Computed values

[DFT (r2SCAN)] UIr3B2 (P6/mmm), Rh_Ir center, 1 in 18 (remark: doubtful: it includes the strain energy of another functional's geometry): substitution energy = -0.13 eV
[DFT (r2SCAN)] VWGe4 (P4/mmm), (110) surface plane, 6.9 Å film: DOS near EF (about ±0.2 eV) = 0.602 states/eV per atom, spin polarisation in the vicinity of the Fermi level = -6.41 %, maximum spin magnetic moment on a single atom = 2.196 Bohr magnetons
[DFT (r2SCAN)] Ir3Zn7 (P-1), Ni substituting for Zn (site 4 of 4), 1 in 21: lattice parameter a = 3.871 Å, lattice parameter b = 5.263 Å, length of lattice vector c = 7.086 Å, mean dopant-site bond length (CN = 12) = 2.637 Å, change in average atomic volume = -0.844 %
[DFT (r2SCAN)] Rb2TcBr2I4 (C2/m), (001) surface plane, 6.3 Å film: DOS near EF (about ±0.2 eV) = 1.501 states/eV per atom
[DFT (r2SCAN)] Ru6IrAg (P4/mmm), Pt_Ag center, 1 in 4: substitution energy = -2.17 eV
[r2SCAN+SOC] Ta3WMo2 (Cmmm), (100) surface plane, 6.9 Å film: vacuum work function = 4.83 eV
[DFT (r2SCAN)] Li2MnTeO6 (C2), (100) surface plane, 4.7 Å film: surface energy σ = 1.03 J m⁻²
[hybrid DFT (HSE06)] Ba2LaPd4Sn3 (P-4m2), neutral Pd vacancy (site 3 of 3), 30-atom cell, from the pure elements (remark: doubtful: it includes the strain energy of another functional's geometry): formation enthalpy = 1.83 eV